* WTlOIBr3 (#8): HSE06 hybrid DFT (remark: doubtful: it includes the strain energy of another functional's geometry) enthalpy of mixing ΔH_mix from the C2/m end members WTlOBr4 and WTlOI4 -1.005 meV per atom